Computed values

crystal & space group & system & theory & distance from the Na atom to its nearest neighbour, Al (charge +1) [Å] \\
\hline
zinc-blende aluminum arsenide & #216 & $\mathrm{Na_{i}}$ defect & r2SCAN meta-GGA & 2.63 \\